formula	space group	system	functional	remark	result
acid hydrolysis of the Si–O bond in the SiO$_2$ cluster model Si(OH)$_3$-OSiH$_3$ by aqueous H$_3$O⁺	-	4 further explicit waters, etchant at 1 mol/L, associative path	LC-ωPBE-D3(BJ)/SMD//B3LYP-D4	this method missed its lab check; probably too high, as the hydronium must stay beside the bond	Gibbs energy of the reactant complex relative to the separated reactants (25 °C) 27.9 kJ/mol; Gibbs energy of the first intermediate relative to the separated reactants (adduct, 25 °C) 64.2 kJ/mol; Gibbs energy of the second intermediate relative to the separated reactants (adduct, 25 °C) 81.5 kJ/mol; Gibbs energy of the third transition state relative to the separated reactants (Si-O breaks and 2 H transfers, 25 °C) 82.1 kJ/mol; Gibbs energy of the product complex relative to the separated reactants (25 °C) 44.4 kJ/mol
hydroxylated α-Al2O3(0001), with 15.3 bridging OH per nm²	-	gain peak (mostly the O-H stretch of hydrogen-bonded OH bonded to two Al; the lower in wavenumber of 2 such) in the infrared difference spectrum (after less before, reacting groups only, field normal to the surface, 20 cm-1 line width) of the step O-H* + SiCl4 → O-SiCl3* + HCl, 1.4 nm² cell	r2SCAN+rVV10	not checked against measurements; the product may have lower forms	infrared intensity gained (per cell, as that of one line of the same height) 130 km/mol
Zn at the Σ9 (114)[1$\bar{1}$0] symmetric tilt grain boundary in fcc Rh	-	substituting for Rh, 0.82 solute atoms per nm²	DFT (r2SCAN)	-	shortest Zn-Rh distance 2.66 Å; Bader charge of the Zn solute 0.54 e; expansion normal to the boundary, relative to the clean one 0.01 Å
the reaction CH2C(O)CHCHCHCH* + O* → CH2C(O)CHCHCHC* + OH* on Pt(111)	-	-	rev-vdW-DF2	-	C-H distance in the transition state (breaking bond) 1.36 Å; H-O distance in the transition state (forming bond) 1.28 Å; magnitude of the transition state's imaginary frequency (rigid slab) 1517 cm-1; net Bader charge on the adsorbate in the transition state -0.82 e; zero-point correction to the forward barrier -0.14 eV
amorphous In-Ga-Zn oxide (In:Ga:Zn = 1:4:1)	-	O atom (bonded to 2 In and 2 Ga at 1.97 to 2.16 Å), defect-free, quenched sample 3	DFT (r2SCAN)	such values missed their lab check; a learned potential made the glass	quadrupole coupling C_Q of ¹⁷O -2.83 MHz; field-gradient asymmetry η 0.60
near-interfacial V_O (F added) in Si$_4$O$_5$N$_2$/Si(001)	-	1.5 Å into the amorphous Si4O5N2 from interface 1	HISS	one site in one model; shallow levels aren't counted; the passivant doesn't stay bonded at the defect	stable charge with the Fermi level at the VBM of Si 1 e; stable charge with the Fermi level at the CBM of Si -1 e
Nb4N3	I4/mmm	Fe migration by the interstitial mechanism	PBEsol on r2SCAN geometries	not checked against measurements	migration barrier (in all three dimensions) 3.14 eV; solution energy at the highest saddle (against bulk Fe) 6.08 eV
Cu substituting for Ti at the Σ5 (310)[001] symmetric tilt grain boundary in rock-salt TiN	-	one solute atom per 0.57 nm²	DFT (r2SCAN)	not checked against measurements	segregation energy from a substitutional site in bulk TiN (negative if bound) (most stable site) -0.92 eV
surface obtained by adding 13.5 F atoms per nm² to pristine Si(100) with tilted dimers in p(2×2) order	-	one impact of a neutral 5 eV H atom, incident along the normal, aimed at a point 0.1 Å from the highest Si atom, on a line that passes 1.30 Å from F 0.8 Å above the top and 1.50 Å from F 0.6 Å above the top, slab at 0 K, depths below the host's highest atom, negative above it	r2SCAN molecular dynamics	one trajectory, not a mean	depth of the projectile (at 0.3 fs) -3.34 Å; depth of the projectile (at 2.3 fs) -2.71 Å; depth of the projectile (at 4.4 fs) -2.08 Å; depth of the projectile (at 6.8 fs) -1.40 Å; depth of the projectile (at 8.9 fs) -1.10 Å; depth of the projectile (at 10.5 fs) -1.30 Å
interstitial O near the interface of amorphous HfO2 on amorphous InGaZn4O7	-	0.1 Å into the amorphous InGaZn4O7 from interface 2, bonded to 2 O at charge +2, bonded to 1 Ga + 1 Hf + 1 Zn at charge -2	hybrid DFT (HSE06)	one site in one model; a metastable level; the glass itself may hold the carrier; not converged with the cell's size; this method missed its lab check	transition level above valence band of amorphous InGaZn4O7 (+1/-2) 1.75 eV
the reaction Mo((CH3)3CN)2(N(CH3)2)2* + H* → Mo((CH3)3CN)2(N(CH3)2)* + HN(CH3)2* on Si-terminated Mo5Si3(110)	-	-	harmonic transition-state theory on rev-vdW-DF2	this method missed its lab check on barriers; the saddle is only one stage's, and another may be higher; DFT didn't follow the whole path	log10 of the forward rate constant in s⁻¹ (200 °C, per site at unit coverages) -2.1; log10 of the forward rate constant in s⁻¹ (300 °C, per site at unit coverages) 0.6; log10 of the forward rate constant in s⁻¹ (400 °C, per site at unit coverages) 2.5; log10 of the backward rate constant in s⁻¹ (300 °C, per site at unit coverages) -3.3
amorphous Al2O3 on amorphous SiO2	-	O atom (bonded to 2 Si at 1.61 to 1.62 Å with an angle of 124°; 5.2 Å from the defect's centre; 2.7 Å into the amorphous SiO2 from the interface) at an O vacancy (charge 0; 0.5 Å into the amorphous Al2O3 from the interface) in a stack	HSE06 ΔSCF	atoms' shifts narrowly missed their lab check; one small model of the interface; includes this model's interface dipole	core-level O 1s binding-energy shift (relative to the mean line inside the amorphous Al2O3 without the defect) 0.53 eV
amorphous In-Ga-Zn oxide (In:Ga:Zn = 1:3:2)	-	Zn atom (bonded to 5 O and 1 H; to 6 O without the defect; 1.87 Å from the defect) at an O vacancy with one H 3.9 Å away (charge -1; as H on metal; the missing O was bonded to 1 Ga and 3 Zn; the metals nearest to the vacant site are Ga at 1.6 Å, Zn at 1.6 Å, Ga at 2.0 Å, Ga at 3.2 Å and Ga at 3.3 Å)	DFT (r2SCAN)	such values missed their lab check; a learned potential made the glass; it may ionize in a larger cell; metals trap two of the electrons, and in HSE06 such forms are almost never as stable as charge +1	quadrupole coupling C_Q of ⁶⁷Zn 10.5 MHz; field-gradient asymmetry η 0.46
amorphous In-Ga-Zn oxide (In:Ga:Zn = 1:2:1)	-	O atom (bonded to 2 Ga and 1 Zn; 3.06 Å from the defect) at interstitial H (charge -1; as H on metal; nearest metals Ga at 1.5 Å, Ga at 2.6 Å, Ga at 2.8 Å, Ga at 3.4 Å and Zn at 3.4 Å)	DFT (r2SCAN)	not checked against measurements; a learned potential made the glass; usually not the lowest form at this charge; includes a lasting rearrangement of the glass; without the cell's charged background, about 0.2 eV higher per unit of positive charge; with the core hole its sign may differ	initial-state O 1s binding-energy shift (relative to its element's mean in the defect-free film) -0.30 eV; initial-state O 1s binding-energy shift (relative to the same atom without the defect) 0.09 eV
a-InGaZnO$_4$ terminated by OH at an areal density of 6.9 nm⁻²	-	gain peak (mostly the Si-H stretch of SiH2 bonded to two O; the higher in wavenumber of 2 such) in the infrared difference spectrum (after less before, reacting groups only, field normal to the surface, 20 cm-1 line width) of the step O-H* + O-SiH3* → (O)2SiH2* + H2 (earlier: SiH3(NiPr2) binds at O-H and loses NiPr2 as HNiPr2), 1.2 nm² cell	r2SCAN+rVV10	not checked against measurements; one small patch, and a learned potential made the glass; the product may have lower forms	infrared intensity gained (per cell, as that of one line of the same height) 100 km/mol
the gas-phase dissociative ionization e⁻ + SiMe2(SMe) → SiMe2 + SMe⁺ (rearranged) + 2 e⁻	-	-	ωB97M-V//ωB97X-D3(BJ)	not checked against measurements	thermochemical threshold energy at 0 K 10.42 eV